DFT results

cubic hafnium monocarbide (HfC) (Fm-3m), indium replacing hafnium
functional: RPBE on r2SCAN geometries
remark: not checked against measurements
solution energy of In relative to bulk In and bulk Hf: 6.18 eV

TiSi (Pnma), Ir on Si's site, rich limits set by the pure elements or spontaneous vacancies, ignoring other compounds
functional: PBEsol on r2SCAN geometries
remark: not checked against measurements
defect formation energy of dissolved Ir, Ti-rich chemical potentials, bulk Ir reference: -0.65 eV
defect formation energy of dissolved Ir, Si-rich chemical potentials, bulk Ir reference: 1.06 eV

hexagonal tantalum mononitride (TaN) (P-62m), interstitial sulfur, S at its most stable position, relative to S2 gas
functional: PBEsol on rescaled r2SCAN geometries
remark: not checked against measurements; the small cell strains the interstitial, raising its energy
solution energy E_sol excluding zero-point energy: 3.52 eV
zero-point-corrected dissolution energy (zero-point term from r²SCAN): 3.59 eV

hexagonal ruthenium metal (Ru) (P6_3/mmc), substitutional rhodium dopant
functional: optB86b-vdW on r2SCAN geometries
remark: not checked against measurements
solution energy of Rh relative to bulk Rh: -0.02 eV

trigonal ditantalum nitride (Ta2N) (P-31m), Br bound to the N vacancy, symmetry-distinct N site of lowest energy, 6 Br–Ta and 3 Br–N contacts, vacancy creation included, Br via conversion of HBr to H2, elemental N reservoir
functional: r²SCAN
remark: not checked against measurements
solution energy E_sol excluding zero-point energy: 9.18 eV
solution energy E_sol including zero-point energy: 9.20 eV

cubic trimolybdenum silicide (Mo3Si) (Pm-3n), interstitial zinc
functional: r²SCAN
remark: not checked against measurements
solution energy of Zn relative to bulk Zn: 6.07 eV

cubic tantalum monocarbide (TaC) (Fm-3m), tin replacing carbon
functional: RPBE on r2SCAN geometries
remark: not checked against measurements
Sn impurity formation energy, referenced to bulk Sn and diamond: 8.47 eV

hexagonal AlTi2C (P6_3/mmc), scandium replacing titanium
functional: optB86b-vdW on r2SCAN geometries
remark: not checked against measurements
solution energy of Sc relative to bulk Sc and bulk Ti: 0.70 eV

hexagonal molybdenum phosphide (MoP) (P-6m2), hafnium replacing molybdenum, chemical potentials bounded by the elemental phases or spontaneous vacancy formation, competing compounds not considered
functional: optB86b-vdW on r2SCAN geometries
remark: not checked against measurements
defect formation energy of dissolved Hf, Mo-rich chemical potentials, bulk Hf reference: -0.64 eV
defect formation energy of dissolved Hf, P-rich chemical potentials, bulk Hf reference: -2.01 eV

an extra Mn atom in porous organosilicate glass (SiCOH) with two methyl groups to three Si, charge 0, mean over cells' lowest sites
functional: DD-PBE0 on r2SCAN geometries
remark: not checked against measurements; the glass is a bond-switching model
solution energy relative to a free Mn atom: -0.47 eV

V2N (P-31m), interstitial Si
functional: PBEsol on r2SCAN geometries
remark: not checked against measurements
solution energy of Si relative to bulk Si: 4.03 eV

orthorhombic iridium monosilicide (IrSi) (Pnma), Cl bound to the Si vacancy, Cl adjacent to 6 Ir and 2 Si, including the cost of creating the Si vacancy, relative to gas-phase Cl2 and pure silicon
functional: PBEsol on rescaled r2SCAN geometries
remark: not checked against measurements
solution energy E_sol excluding zero-point energy: 3.75 eV
zero-point-corrected dissolution energy (zero-point term from r²SCAN): 3.77 eV

trigonal tungsten semicarbide (W2C) (P-31m), F bound to the C vacancy, symmetry-distinct C site of lowest energy, 6 F–W and 1 F–C contacts, vacancy creation included, F via conversion of HF to H2, elemental C reservoir
functional: r2SCAN+rVV10 on rescaled r2SCAN geometries
remark: not checked against measurements
solution energy E_sol excluding zero-point energy: 2.68 eV
zero-point-corrected dissolution energy (zero-point term from r²SCAN): 2.62 eV

amorphous-phase HfAl2O5, one Ne atom, min.-energy site, 1 cell, d(center–nearest atom) = 2.23 Å in pristine glass, min. contact d(Ne···O) = 2.37 Å
functional: r2SCAN on r2SCAN+rVV10 geometries
remark: not checked against measurements; a learned potential made the glass
E(host + dissolved gas) − E(host) − E(free gas): 0.79 eV

orthorhombic nickel monosilicide (NiSi) (Pnma), interstitial chromium
functional: PBEsol on r2SCAN geometries
remark: not checked against measurements; it pushes an atom of Ni off its site
solution energy of Cr relative to bulk Cr: 1.91 eV

hexagonal hafnium (Hf) (P6_3/mmc), substitutional molybdenum dopant
functional: optB86b-vdW on r2SCAN geometries
remark: not checked against measurements
solution energy of Mo relative to bulk Mo: 1.01 eV

hexagonal zirconium (Zr) (P6_3/mmc), substitutional tin dopant
functional: r²SCAN
remark: not checked against measurements
solution energy of Sn relative to bulk Sn: -1.42 eV

Ta2AlC (P63/mmc), Pt on C's site
functional: RPBE on r2SCAN geometries
remark: not checked against measurements
Pt impurity formation energy, referenced to bulk Pt and diamond: 6.48 eV

orthorhombic dimolybdenum carbide (Mo2C) (Pbcn), interstitial chlorine, lowest-energy site, Cl coordinated by 6 Mo and 3 C, host C atoms relaxed off their lattice sites, Cl supplied by HCl releasing H2
functional: PBEsol on rescaled r2SCAN geometries
remark: not checked against measurements; the lowest interstitial has a host atom off its site, which may take a high barrier to reach; in the undisturbed crystal it would dissolve less, bind to vacancies more strongly and perhaps move faster
solution energy E_sol excluding zero-point energy: 5.68 eV
zero-point-corrected dissolution energy (zero-point term from r²SCAN): 5.69 eV

added Ni atom in a-GeS2, net charge 0, mean of per-cell minimum-energy sites
functional: DD-PBE0 on r2SCAN geometries
remark: not checked against measurements; a learned potential made the glass; the guest binds to a flaw of the glass in some cells; the glass settled further in some cells
solution energy relative to a free Ni atom: -4.02 eV

Ni2Al3 (P-3m1), Bi on Al's site, the lowest of the inequivalent sites
functional: PBEsol on r2SCAN geometries
remark: not checked against measurements
solution energy of Bi relative to bulk Bi and bulk Al: 1.80 eV

orthorhombic molybdenum mononitride (MoN) (Pnma), interstitial carbon, preferred site, C from CH4 with H2 evolution
functional: RPBE on rescaled r2SCAN geometries
remark: not checked against measurements; the defect's cell may have distorted, which slightly raises its energy
solution energy E_sol excluding zero-point energy: 4.51 eV
zero-point-corrected dissolution energy (zero-point term from r²SCAN): 3.97 eV

added Ir atom in a-CaMgSi2O6, charge +3, Fermi level at the gap centre, ⟨lowest-energy site⟩ averaged over the simulation cells
functional: PBEsol on r2SCAN geometries
remark: not checked against measurements; a learned potential made the glass
solution energy relative to bulk Ir: 4.83 eV
solution energy relative to a free Ir atom: -3.54 eV

hexagonal vanadium aluminum carbide (V2AlC) (P6_3/mmc), gallium replacing vanadium
functional: r²SCAN
remark: not checked against measurements
solution energy of Ga relative to bulk Ga and bulk V: 2.91 eV